Within r2SCAN+rVV10, a stepped Ag(100) surface with a single Mn adatom at a close-packed step (remark: this method missed its lab check on metal adatoms) is found to have an adsorption energy of the adatom attached to the step from the lower terrace, free-atom reference (negative = bound) of -2.708 eV.
Within r2SCAN+rVV10, one adsorbed Al atom at a B-type step (triangular microfacet) of Al(111) with an alternating Al–Zn step edge (remark: this method missed its lab check on metal adatoms; the adatom is metastable, as it's lower once it enters or rearranges the surface; the added element's arrangement is assumed) is found to have an adsorption energy of the adatom attached to the step from the lower terrace, free-atom reference (negative = bound) of -3.397 eV.
Within RPBE, a single Ni atom adsorbed at the B step edge (triangular microfacet) of Ru(0001) (remark: the same calculation in r2SCAN+rVV10 missed its lab check on metal adatoms) is found to have an adsorption energy of the adatom attached to the step from the lower terrace, free-atom reference (negative = bound) of -4.041 eV.
a stepped Rh(100) surface with a single Nb adatom at a close-packed step was studied in r2SCAN+rVV10 (remark: this method missed its lab check on metal adatoms; the program warned about an electronic state; the slab's magnetism may be an artefact), where its adsorption energy of the adatom attached to the step from the lower terrace, free-atom reference (negative = bound) equals -8.106 eV.
a stepped Mo(110) surface with a single Sn adatom at a close-packed step was studied in DFT-PBEsol (remark: the same calculation in r2SCAN+rVV10 missed its lab check on metal adatoms), where its adsorption energy of the adatom attached to the step from the lower terrace, free-atom reference (negative = bound) equals -5.484 eV.
a stepped Au(100) surface with a single Rh adatom at a close-packed step was studied in DFT-PBEsol (remark: the same calculation in r2SCAN+rVV10 missed its lab check on metal adatoms; the adatom is metastable, as it's lower once it enters or rearranges the surface; functionals disagree on its spin), where its adsorption energy of the adatom attached to the step from the lower terrace, free-atom reference (negative = bound) equals -4.881 eV.
Within RPBE, a single Ni atom adsorbed at the B step edge (triangular microfacet) of Cu(111) (remark: the same calculation in r2SCAN+rVV10 missed its lab check on metal adatoms) is found to have an adsorption energy of the adatom attached to the step from the lower terrace, free-atom reference (negative = bound) of -3.295 eV.
Within RPBE, a single Sn atom adsorbed at the B step edge (triangular microfacet) of Hf(0001) (remark: the same calculation in r2SCAN+rVV10 missed its lab check on metal adatoms; the program warned about an electronic state) is found to have an adsorption energy of the adatom attached to the step from the lower terrace, free-atom reference (negative = bound) of -4.252 eV.
Within RPBE, a stepped W(110) surface with a single Zr adatom at a close-packed step (remark: the same calculation in r2SCAN+rVV10 missed its lab check on metal adatoms) is found to have an adsorption energy of the adatom attached to the step from the lower terrace, free-atom reference (negative = bound) of -6.714 eV.
Within r2SCAN+rVV10, a single W atom adsorbed at an A-type, square-microfaceted step of Zn(0001) (remark: this method missed its lab check on metal adatoms; the adatom is metastable, as it's lower once it enters or rearranges the surface; the adatom is partly embedded, or the surface buckles under it; probably depends on the cell's size) is found to have an adsorption energy of the adatom attached to the step from the lower terrace, free-atom reference (negative = bound) of -4.872 eV.
an isolated rhenium adatom at a B step on Re(0001) was studied in RPBE (remark: the same calculation in r2SCAN+rVV10 missed its lab check on metal adatoms), where its adsorption energy of the adatom attached to the step from the lower terrace, free-atom reference (negative = bound) equals -6.227 eV.
a single Zr atom adsorbed at an A-type, square-microfaceted step of Os(0001) was studied in r2SCAN+rVV10 (remark: this method missed its lab check on metal adatoms), where its adsorption energy of the adatom attached to the step from the lower terrace, free-atom reference (negative = bound) equals -8.498 eV.